{"compound": "Mn5Au", "space_group": "Cmmm", "method": "optB86b-vdW", "net magnetic moment μ [μB/atom]": 0.0}
{"compound": "L12 Fe3Ge", "system": "+2% strain along [001], no Poisson relaxation", "method": "GGA-PBEsol", "orbital magnetic moment of the most magnetic element [μB]": 0.058, "E(ε) − E(0) [meV/atom]": 3.488, "stress along the uniaxial loading direction (positive for tension) [GPa]": 4.959}
{"compound": "ScTiCu4", "space_group": "P4/mmm", "method": "PET-OMat-S (machine-learned potential)", "Hill-averaged shear modulus GH [GPa]": 47.56, "Hill Young's modulus EH [GPa]": 125.6, "C11 [GPa]": 145.3, "C12 [GPa]": 120.1, "C13 [GPa]": 83.03, "C33 [GPa]": 188.4}
{"compound": "VMo3", "space_group": "Fm-3m", "system": "pressurized to 5 GPa", "method": "revTPSS", "volume [Å³/atom]": 15}
{"compound": "ZnInGaSe3Te", "space_group": "P1", "system": "under uniaxial strain of +1.2% in the [100] direction", "method": "HLE17", "calculated min. direct gap [eV]": 1.579}
{"compound": "MgHg2Be2Se5", "space_group": "I-4m2", "method": "PET-OMAD-S (machine-learned potential)", "volume [Å³/atom]": 23}
{"compound": "Y5ScAl2O2", "space_group": "Amm2", "method": "MACE-MPA-0 (machine-learned potential)", "remark": "without LO-TO splitting", "top zone-centre optical mode [cm^-1]": 267}
{"compound": "C6H5BrN2", "space_group": "P-1", "system": "at 2 GPa", "method": "HISS+SOC", "calculated min. direct gap [eV]": 3.402}